{"compound": "Ti3Fe2Al", "space_group": "P4/mmm", "method": "EAM (force field)", "remark": "doubtful: it relaxed to a cell whose proportions differ from the given one's by over 8%; without LO-TO splitting", "top zone-centre optical mode [cm-1]": 283}
{"compound": "TiNb2Ru3", "space_group": "P-3m1", "system": "(10-10) surface, 15.2 Å film", "method": "DFT (r2SCAN)", "remark": "doubtful: the cells may differ in a second way, such as a distortion that only some of them made, so their differences needn't come from the stated change", "density of states N(E) averaged over approximately E_F ± 0.2 eV [states/eV per atom]": 0.706}
{"compound": "monoclinic V5Mo2", "space_group": "C2/m", "method": "PET-OMat-S (machine-learned potential)", "bulk modulus [GPa]": 194}
{"compound": "monoclinic Ni3Al8", "space_group": "C2/m", "system": "neutral vacant nickel site (next to 11 Al and 1 Ni), 33-atom host supercell", "method": "HSE12s", "density of states N(E) averaged over approximately E_F ± 0.4 eV [states/eV per atom]": 0.372}
{"compound": "tetragonal HfPd2In", "space_group": "P4/mmm", "system": "lead-for-indium substitution, (001) biaxial strain ε_∥ = +1.6% (ordered-cell indexing), 1 of 8 sublattice sites", "method": "DFT (PBEsol)", "lattice constant a [angstrom]": 3.401, "unit cell dimension c [angstrom]": 6.241, "average nearest-neighbor distance at the 14-coordinate dopant site [angstrom]": 3.148, "relative change in volume per atom [%]": 0.550}
{"compound": "tetragonal Y5Ag(101) slab", "space_group": "P4/mmm", "system": "13.6 Å thick film", "method": "hybrid DFT (HSE06)", "remark": "doubtful: it includes the strain energy of another functional's geometry", "surface energy σ [J/m²]": 1.1}
{"compound": "CaYAuAg", "space_group": "F-43m", "system": "(110) surface, 5.0 Å film", "method": "PET-OMat-S (machine-learned potential)", "surface energy σ [J/m²]": 0.6}
{"compound": "BaFe2Se4", "space_group": "I4/m", "system": "(101) surface, 8.6 Å film", "method": "DFT (r2SCAN)", "remark": "not the ground state; doubtful", "E_vac − E_VBM [eV]": 5.0}
{"compound": "rhombohedral Cr3Mn3Te8", "space_group": "R-3m", "system": "selenium-for-tellurium substitution (next to 3 Cr and 1 Mn), 1 of 16 replaced", "method": "DFT (PBEsol)", "substitution energy [eV]": -0.5}
{"compound": "orthorhombic CrRu3(100) slab", "space_group": "Imm2", "system": "8.0 Å thick film", "method": "TASK", "work function Φ [eV]": 3.8}
{"compound": "orthorhombic ordered CsSnCl2.5I0.5", "space_group": "Amm2", "method": "DFT (r2SCAN)", "lattice constant a [angstrom]": 5.594, "lattice constant b [angstrom]": 11.89, "unit cell dimension c [angstrom]": 11.38}
{"compound": "hexagonal Au2Sn3(0001) slab", "space_group": "P63/mmc", "system": "13.1 Å thick film", "method": "DFT (r2SCAN)", "remark": "doubtful", "density of states N(E) averaged over approximately E_F ± 0.2 eV [states/eV per atom]": 0.526}
{"compound": "β-cobalt pyroarsenate(110) slab", "space_group": "C2/m", "system": "9.9 Å thick film", "method": "HISS", "remark": "doubtful: the cells may differ in a second way, such as a distortion that only some of them made, so their differences needn't come from the stated change", "EA [eV]": 3.8}
{"compound": "tetragonal MgWRh2(110) slab", "space_group": "P4/mmm", "system": "8.1 Å thick film", "method": "HISS", "density of states N(E) averaged over approximately E_F ± 0.2 eV [states/eV per atom]": 0.518}
{"compound": "rhombohedral ordered PdIn0.75Al0.25", "space_group": "R3", "method": "HISS", "density of states N(E) averaged over approximately E_F ± 0.4 eV [states/eV per atom]": 0.224}
{"compound": "tetragonal MgLa2CBi", "space_group": "P4/mmm", "system": "indium-for-magnesium substitution, 1 of 6 replaced", "method": "r2SCAN+SOC", "density of states N(E) averaged over approximately E_F ± 0.4 eV [states/eV per atom]": 0.415}
{"compound": "tetragonal ZrRh5Si", "space_group": "P4/mmm", "system": "neutral argon in an interstitial position, 28-atom host supercell", "method": "HSE12", "density of states N(E) averaged over approximately E_F ± 0.4 eV [states/eV per atom]": 0.478}
{"compound": "L12 Fe3Ge", "system": "lithium-for-germanium substitution, 1 of 8 replaced", "method": "SevenNet-l3i5 (machine-learned potential)", "substitution energy [eV]": 1.2}
{"compound": "hexagonal Sc3IrGa2Al3(10-10) slab", "space_group": "P-62m", "system": "23.0 Å thick film", "method": "PET-OMat-S (machine-learned potential)", "surface energy σ [J/m²]": 1.5}
{"compound": "orthorhombic MoPt3", "space_group": "Pmmm", "method": "DFT (PBEsol)", "calculated band-gap energy [eV]": 0.0}
{"compound": "Cd6NiPtAu4", "space_group": "I4/mmm", "method": "PET-OMat-S (machine-learned potential)", "transverse sound velocity v_t of the polycrystalline aggregate [km s⁻¹]": 1.220, "θ_D from elastic constants [K]": 155.8}
{"compound": "tetragonal Cd4SnSe5", "space_group": "I4/mmm", "method": "r2SCAN+rVV10", "formation energy from the elements [eV atom⁻¹]": -0.6}
{"compound": "orthorhombic ordered CdSe0.5Te0.5(110) slab", "space_group": "Pmc21", "system": "11.5 Å thick film", "method": "HSE12s+SOC", "E_vac − E_VBM [eV]": 5.9}
{"compound": "tetragonal Y5Sc4Rh4(110) slab", "space_group": "I4/m", "system": "8.3 Å thick film", "method": "DFT (PBEsol)", "work function Φ [eV]": 2.9}